oxygen vacancy complexed with 2 H in the vicinity of the interface of amorphous Al2O3 with bixbyite-type In2O3(001), at a depth of 5.2 Å in amorphous Al2O3 from interface 1
functional: HISS
remark: one site in one model; a nearby site is lower; a lower state of another sort isn't counted; a lower structure may be missing; not checked against measurements
energy released on binding 2 free H atoms at constant charge +2: 6.36 eV

gaseous FeCpCl(CO), name: carbonylchloro(cyclopentadienyl)iron
functional: B2GP-PLYP-D3(BJ)//ωB97X-D3(BJ)
remark: not checked against measurements; a ground state's spin is unsure; spin-contaminated
vertical IE: 8.09 eV
adiabatic ionization energy (AIE): 7.85 eV
vertical electron affinity (VEA): 0.87 eV
EA (adiabatic): 1.29 eV
vertical detachment energy of the anion: 1.99 eV

loss of one H atom from adsorbed SiHF to the surface, forming SiF* and H*, on Si-terminated TaSi2(10-12)
functional: r2SCAN+rVV10//rev-vdW-DF2
remark: the same calculation in rev-vdW-DF2 missed its lab check; the surface itself rearranges
activation barrier relative to the adsorbed reactant: 0.08 eV

otherwise Cl-covered Si(001)-2×1, reaction SiH3CH3(g) → SiH3* + CH3* (dissociative adsorption) at the two atoms of one dimer (bare Si and bare Si), 2.36 nm² cell
functional: HSE06-D3(BJ)//r2SCAN+rVV10 with a ωB97M-V cluster correction
remark: not checked against measurements
reactant adsorption energy (negative if bound): -0.79 eV
reaction energy relative to the separated reactants: -2.59 eV

alpha-quartz SiO2 (space group P3221), N on O's site next to interstitial Cu, charge -1, spin 1/2, about C1 symmetry, nucleus: O with 2 Si at 1.60 to 1.65 Å, 3.37 Å from the atom with the most spin
functional: r2SCAN on HSE06 geometries
remark: this charge is never the stable one; in a test radical the isotropic part was over 25% off the all-electron value
¹⁷O A_iso: -14.8 MHz
¹⁷O anisotropic HFCC A_aniso (A∥ = A_iso + 2A_aniso): -2.87 MHz

CH3C(C)CH* dissociation into CH3CC* and CH* on Ru(10-11)
functional: RPBE//rev-vdW-DF2
activation barrier relative to the adsorbed reactant: 0.66 eV

gas-phase dissociation IrMe2⁺ → IrMe⁺ + CH3
functional: ωB97M-V//ωB97X-D3(BJ)
remark: not checked against measurements
energy of dissociation at 0 K: 3.00 eV

gaseous SiCl2(NHMe2), name: dichloro(dimethylamine)silicon
functional: ωB97M-V//ωB97X-D3(BJ)
Si 3s weight in the hole orbital created by vertical ionization: 32 %
Si 3p weight in the hole orbital created by vertical ionization: 31 %
Cl 3p weight in the hole orbital created by vertical ionization: 27 %
root-mean-square radius of the orbital emptied on vertical ionisation: 1.9 Å

(CH3)2AlCl adsorbed on unterminated Cu2O(111), associative (non-dissociative) adsorption at 0.81 nm⁻²
functional: ωB97M-V//r2SCAN+rVV10
remark: not checked against measurements; the surface is metastable, as it has a lower form; at best metastable, as a reacted form is lower in r2SCAN+rVV10
E_ad with ½ E([AlMe2Cl]2) as the gas-phase reference: -2.61 eV

oxidative reaction of CH3C(O)OOH with the Ge–Ge linkage of GeH2(OH)–GeH3 (a molecular model of germanium) in aqueous medium, stepwise oxidative pathway, 1 M etchant, 3 added explicit waters
functional: ωB97M-V/SMD//B3LYP-D4
remark: this method missed its lab check
Gibbs free energy of association of the separated reactants into the reactant complex at 25 °C: 20.5 kJ/mol
Gibbs energy change at 25 °C on going from the separated reactants to transition state 1 (Ge-O formation accompanied by 4 H transfers): 79.1 kJ/mol
ΔG(separated reactants → intermediate adduct) at 25 °C: 17.1 kJ/mol
free energy of the product complex with respect to the isolated reactants at 25 °C: -359.6 kJ/mol

the gas-phase dissociative ionization e⁻ + SnMe(NH2)2 → SnMe(NH2) + NH2⁺ + 2 e⁻
functional: ωB97M-V//ωB97X-D3(BJ)
remark: not checked against measurements
thermochemical reaction threshold ΔE(0 K): 12.71 eV

amorphous ternary oxide containing indium and zinc in a mole ratio of 1 to 1, O atom (neighbours Zn at 1.92 Å (which has 4 O), Zn at 2.02 Å (4 O), Zn at 2.07 Å (4 O), In at 2.16 Å (5 O)), defect-free, melt-quenched sample 1
functional: HSE06 ΔSCF on r2SCAN geometries
remark: not checked against measurements; a learned potential made the glass
O 1s BE shift vs. mean O BE of the defect-free film: 0.41 eV

α-SnO (space group P4/nmm), La on Sn's site, in the growth that favours it most, with chemical potentials relative to the elements of -5.58 eV for La and 0 eV for Sn
functional: r2SCAN+rVV10 with HSE06 band edges + a hydrogenic model with r2SCAN's band mass
remark: an unsure finite-size correction; not checked against measurements
formation energy at the VBM for charge state 0: 1.83 eV

gas-phase reaction Al(CH3)2F → Al(CH2)F + CH4
functional: transition-state theory on PBE0-D3(BJ) with Lindemann falloff
remark: the same calculation in ωB97M-V missed its lab check on main-group rates
log10 of the rate constant in s⁻¹ at 300 °C in 100 Pa of N2: -17.2

amorphous mixed oxide of indium, gallium and zinc in the atomic proportions 5:1:6, Zn atom (neighbours O at 1.97, 2.00 and 2.07 Å; nearest metal Zn at 2.86 Å; 1.85 Å from the defect) at an O vacancy (charge +1; the missing O was bonded to 4 Zn; nearest metals Zn at 1.8 Å, Zn at 1.8 Å, Zn at 1.9 Å, Zn at 2.1 Å and Ga at 3.4 Å)
functional: r2SCAN
remark: not checked against measurements; a learned potential made the glass; it may ionize in a larger cell; the isotropic part lacks core polarization; this form is never the stable one in HSE06
isotropic HFCC of ⁶⁷Zn: 92.0 MHz
zinc-67 principal hyperfine parameter A of smallest magnitude: 86.0 MHz
intermediate-magnitude principal component of the zinc-67 hyperfine interaction: 90.0 MHz
principal ⁶⁷Zn hyperfine coupling constant of largest magnitude: 101 MHz

beta-Ga2O3 (space group C2/m, no. 12), defect pair of an interstitial hydrogen atom and a carbon-for-oxygen substitution, -1 charge state, on the oxygen site with 3 gallium neighbors between 1.84 and 1.94 Å
functional: r2SCAN
remark: such values missed their lab check, which had only other elements
Ga 2p XPS binding energy shift from the pristine host (initial-state approximation, one atom 2.1 Å away from the defect center): -0.82 eV
initial-state Ga 2p core-level binding-energy shift relative to the perfect crystal, averaged over 2 atoms 2.2 Å from the defect center: -0.76 eV
initial-state Ga 2p core-level binding-energy shift relative to the perfect crystal, averaged over 2 atoms 2.8 Å from the defect center: -0.26 eV
Ga 2p XPS binding energy shift from the pristine host (initial-state approximation, one atom 3.1 Å away from the defect center): -0.22 eV